Calculated properties

gas-phase reaction B(CH₃)₃ + HCl → BCl(CH₃)₂ + CH₄
functional: transition-state theory with Eckart tunneling on PW6B95-D3(BJ)//ωB97X-D3(BJ)
remark: the same calculation in ωB97M-V missed its lab check on rates
log10 of the rate constant in cm³ molecule⁻¹ s⁻¹ (100 °C, high-pressure limit): -24.1
log10 of the rate constant in cm³ molecule⁻¹ s⁻¹ (200 °C, high-pressure limit): -21.8
log10 of the rate constant in cm³ molecule⁻¹ s⁻¹ (300 °C, high-pressure limit): -20.3
log10 of the rate constant in cm³ molecule⁻¹ s⁻¹ (400 °C, high-pressure limit): -19.1

the gas-phase ligand exchange MoF6 + Al(C2H5)3 → Mo(C2H5)F5 + Al(C2H5)2F
functional: transition-state theory with Eckart tunneling on ωB97M-V//ωB97X-D3(BJ)
remark: not checked against measurements
log10 of the rate constant in cm³ molecule⁻¹ s⁻¹ (100 °C, high-pressure limit): -16.6
log10 of the rate constant in cm³ molecule⁻¹ s⁻¹ (200 °C, high-pressure limit): -16.3
log10 of the rate constant in cm³ molecule⁻¹ s⁻¹ (300 °C, high-pressure limit): -16.1
log10 of the rate constant in cm³ molecule⁻¹ s⁻¹ (400 °C, high-pressure limit): -15.9

gas-phase reaction HfCp2Cl2 + cyclo[CH2SiH2CH2SiH2] → Hf(CH2SiH2CH2SiH2Cl)Cp2Cl, second reactant: a molecular model of a carbosilane ring of two Si; surface modeled: a low-k organosilicate
functional: transition-state theory with Eckart tunneling on PBE0-D3(BJ)//ωB97X-D3(BJ)
remark: not checked against measurements; another of the model's groups binds in the highest saddle, which may lie too low
log10 of the rate constant in cm³ molecule⁻¹ s⁻¹ (100 °C, high-pressure limit): -38.4
log10 of the rate constant in cm³ molecule⁻¹ s⁻¹ (200 °C, high-pressure limit): -33.7
log10 of the rate constant in cm³ molecule⁻¹ s⁻¹ (300 °C, high-pressure limit): -30.6
log10 of the rate constant in cm³ molecule⁻¹ s⁻¹ (400 °C, high-pressure limit): -28.4

gas-phase reaction Ti(N(CH3)2)4 + SiH(NH2)3 → TiH(N(CH3)2)3 + Si(NH2)3(N(CH3)2), second reactant: a molecular model of a hydride on nitride; surface modeled: silicon nitride
functional: transition-state theory with Eckart tunneling on PW6B95-D3(BJ)//ωB97X-D3(BJ)
remark: not checked against measurements
log10 of the rate constant in cm³ molecule⁻¹ s⁻¹ (100 °C, high-pressure limit): -23.8
log10 of the rate constant in cm³ molecule⁻¹ s⁻¹ (200 °C, high-pressure limit): -22.2
log10 of the rate constant in cm³ molecule⁻¹ s⁻¹ (300 °C, high-pressure limit): -21.1
log10 of the rate constant in cm³ molecule⁻¹ s⁻¹ (400 °C, high-pressure limit): -20.3

gas-phase protolysis Ru(C2H5)Cp(CO)2 + CH3CH(CH3)OH → Ru(CH3CH(CH3)O)Cp(CO)2 + C2H6
functional: transition-state theory with Eckart tunneling on ωB97M-V//ωB97X-D3(BJ)
remark: this method missed its lab check on rates
log10 of the rate constant in cm³ molecule⁻¹ s⁻¹ (100 °C, high-pressure limit): -45.5
log10 of the rate constant in cm³ molecule⁻¹ s⁻¹ (200 °C, high-pressure limit): -39.3
log10 of the rate constant in cm³ molecule⁻¹ s⁻¹ (300 °C, high-pressure limit): -35.2
log10 of the rate constant in cm³ molecule⁻¹ s⁻¹ (400 °C, high-pressure limit): -32.4

gas-phase formation of Al(SiH₃)Cl₂ and HCl from AlCl₃ and SiH₄ by silylation
functional: transition-state theory with Eckart tunneling on ωB97M-V//ωB97X-D3(BJ)
remark: not checked against measurements
log10 of the rate constant in cm³ molecule⁻¹ s⁻¹ (100 °C, high-pressure limit): -35.9
log10 of the rate constant in cm³ molecule⁻¹ s⁻¹ (200 °C, high-pressure limit): -30.9
log10 of the rate constant in cm³ molecule⁻¹ s⁻¹ (300 °C, high-pressure limit): -27.6
log10 of the rate constant in cm³ molecule⁻¹ s⁻¹ (400 °C, high-pressure limit): -25.3

the gas-phase ligand exchange SiH2I2 + Al(CH3)3 → SiH2ICH3 + Al(CH3)2I
functional: transition-state theory with Eckart tunneling on r2SCAN-D4//ωB97X-D3(BJ)
remark: not checked against measurements
log10 of the rate constant in cm³ molecule⁻¹ s⁻¹ (100 °C, high-pressure limit): -24.8
log10 of the rate constant in cm³ molecule⁻¹ s⁻¹ (200 °C, high-pressure limit): -22.8
log10 of the rate constant in cm³ molecule⁻¹ s⁻¹ (300 °C, high-pressure limit): -21.4
log10 of the rate constant in cm³ molecule⁻¹ s⁻¹ (400 °C, high-pressure limit): -20.4

abstraction reaction AlF₃ + SiH₃ → AlF₂ + SiH₃F in the gas phase
functional: transition-state theory with Eckart tunneling on CCSD(T)//ωB97X-D3(BJ)
remark: this method's rates of abstraction were about tenfold off measurements
log10 of the rate constant in cm³ molecule⁻¹ s⁻¹ (100 °C, high-pressure limit): -16.0
log10 of the rate constant in cm³ molecule⁻¹ s⁻¹ (200 °C, high-pressure limit): -15.3
log10 of the rate constant in cm³ molecule⁻¹ s⁻¹ (300 °C, high-pressure limit): -14.8
log10 of the rate constant in cm³ molecule⁻¹ s⁻¹ (400 °C, high-pressure limit): -14.4

gas-phase abstraction Ru(CH2CHCHCH2)(PhEt) + OH → Ru(cyclo[C(CH2CH2)CHCHCHCHCH])(CH2CHCHCH2) + H2O, PhEt: ethylbenzene
functional: transition-state theory with Eckart tunneling on r2SCAN-D4//ωB97X-D3(BJ)
remark: not checked against measurements; overstated, as the saddle lies below the reactants
log10 of the rate constant in cm³ molecule⁻¹ s⁻¹ (100 °C, high-pressure limit): -9.5
log10 of the rate constant in cm³ molecule⁻¹ s⁻¹ (200 °C, high-pressure limit): -10.1
log10 of the rate constant in cm³ molecule⁻¹ s⁻¹ (300 °C, high-pressure limit): -10.6
log10 of the rate constant in cm³ molecule⁻¹ s⁻¹ (400 °C, high-pressure limit): -11.0

the gas-phase reaction CoCp(CO)2 + SiCl(OSiH3)3 → CoCl(CO)2 + Si(OSiH3)3(cyclo[CHCHCHCHCH]), second reactant: a molecular model of a chloride; surface modeled: silica
functional: transition-state theory with Eckart tunneling on PBE0-D3(BJ)//ωB97X-D3(BJ)
remark: not checked against measurements; needs a change of spin, so may be far slower
log10 of the rate constant in cm³ molecule⁻¹ s⁻¹ (100 °C, triplet path, high-pressure limit): -36.6
log10 of the rate constant in cm³ molecule⁻¹ s⁻¹ (200 °C, triplet path, high-pressure limit): -32.3
log10 of the rate constant in cm³ molecule⁻¹ s⁻¹ (300 °C, triplet path, high-pressure limit): -29.5
log10 of the rate constant in cm³ molecule⁻¹ s⁻¹ (400 °C, triplet path, high-pressure limit): -27.4

the gas-phase silylation TiF4 + Si2H6 → Ti(SiH3)F3 + SiH3F
functional: transition-state theory with Eckart tunneling on CCSD(T)//ωB97X-D3(BJ)
remark: not checked against measurements; its basis overbinds saddles with such heavy atoms, so the barrier is probably too low
log10 of the rate constant in cm³ molecule⁻¹ s⁻¹ (100 °C, high-pressure limit): -36.3
log10 of the rate constant in cm³ molecule⁻¹ s⁻¹ (200 °C, high-pressure limit): -31.5
log10 of the rate constant in cm³ molecule⁻¹ s⁻¹ (300 °C, high-pressure limit): -28.4
log10 of the rate constant in cm³ molecule⁻¹ s⁻¹ (400 °C, high-pressure limit): -26.1

gas-phase formation of Al(SiH₃)(CH₃)Cl and SiH₃CH₃ from Al(CH₃)₂Cl and Si₂H₆ by silylation
functional: transition-state theory with Eckart tunneling on PW6B95-D3(BJ)//ωB97X-D3(BJ)
remark: not checked against measurements
log10 of the rate constant in cm³ molecule⁻¹ s⁻¹ (100 °C, high-pressure limit): -33.3
log10 of the rate constant in cm³ molecule⁻¹ s⁻¹ (200 °C, high-pressure limit): -29.5
log10 of the rate constant in cm³ molecule⁻¹ s⁻¹ (300 °C, high-pressure limit): -26.9
log10 of the rate constant in cm³ molecule⁻¹ s⁻¹ (400 °C, high-pressure limit): -25.1

gas-phase abstraction Ir(EtCp)(cod) + CH3 → Ir(cyclo[CH2CH2CHCHCH2CHCHCH])(EtCp) + CH4, cod: 1,5-cyclooctadiene
functional: transition-state theory with Eckart tunneling on r2SCAN-D4//ωB97X-D3(BJ)
remark: not checked against measurements
log10 of the rate constant in cm³ molecule⁻¹ s⁻¹ (100 °C, high-pressure limit): -15.3
log10 of the rate constant in cm³ molecule⁻¹ s⁻¹ (200 °C, high-pressure limit): -14.9
log10 of the rate constant in cm³ molecule⁻¹ s⁻¹ (300 °C, high-pressure limit): -14.6
log10 of the rate constant in cm³ molecule⁻¹ s⁻¹ (400 °C, high-pressure limit): -14.4

gas-phase reaction Hf(CH3O)(MeCp)2(CH3) + HOSiH2OSiH2OH → Hf(OSiH2OSiH2OH)(CH3O)(MeCp)2 + CH4, second reactant: a molecular model of a pair of neighbouring silanols; surface modeled: silica
functional: transition-state theory with Eckart tunneling on ωB97M-V//ωB97X-D3(BJ)
remark: not checked against measurements; a proton relay through the neighboring OH wasn't searched, and can be far lower
log10 of the rate constant in cm³ molecule⁻¹ s⁻¹ (100 °C, high-pressure limit): -19.4
log10 of the rate constant in cm³ molecule⁻¹ s⁻¹ (200 °C, high-pressure limit): -19.2
log10 of the rate constant in cm³ molecule⁻¹ s⁻¹ (300 °C, high-pressure limit): -19.1
log10 of the rate constant in cm³ molecule⁻¹ s⁻¹ (400 °C, high-pressure limit): -18.9

gas-phase ligand exchange Rh(CH2CHCHCH2)Cp + AlH3 → RhH(CH2CHCHCH2) + AlH2Cp
functional: transition-state theory with Eckart tunneling on PW6B95-D3(BJ)//ωB97X-D3(BJ)
remark: not checked against measurements; in ωB97M-V at 300 °C it's limited by the products' separation, so only an upper bound; one step's saddle wasn't found in DFT
log10 of the rate constant in cm³ molecule⁻¹ s⁻¹ (100 °C, high-pressure limit): -27.5
log10 of the rate constant in cm³ molecule⁻¹ s⁻¹ (200 °C, high-pressure limit): -23.1
log10 of the rate constant in cm³ molecule⁻¹ s⁻¹ (300 °C, high-pressure limit): -20.2
log10 of the rate constant in cm³ molecule⁻¹ s⁻¹ (400 °C, high-pressure limit): -18.2

gas-phase reaction Si(CH3)3(N(CH3)2) + Si(OH)(CH3)(OSiH3)2 → Si(CH3)(OSiH3)2(OSi(CH3)3) + HN(CH3)2, second reactant: a molecular model of a silanol beside a methyl; surface modeled: a low-k organosilicate
functional: transition-state theory with Eckart tunneling on PW6B95-D3(BJ)//ωB97X-D3(BJ)
remark: not checked against measurements; part of the path wasn't followed, so the barrier may be higher
log10 of the rate constant in cm³ molecule⁻¹ s⁻¹ (100 °C, high-pressure limit): -21.7
log10 of the rate constant in cm³ molecule⁻¹ s⁻¹ (200 °C, high-pressure limit): -20.9
log10 of the rate constant in cm³ molecule⁻¹ s⁻¹ (300 °C, high-pressure limit): -20.3
log10 of the rate constant in cm³ molecule⁻¹ s⁻¹ (400 °C, high-pressure limit): -19.9